First-principles data

Crystal & Space group & System & Functional & Reciprocal of the direction-averaged inverse hole effective mass [m₀] & Elastic strain energy [meV per atom] & Uniaxial tensile stress (negative in compression) [GPa] \\
\hline
tetragonal CdB₂O₄ & I4/m & -2.4% uniaxial strain along [001] & PBEsol & 1.443 & 7.616 & -9.414 \\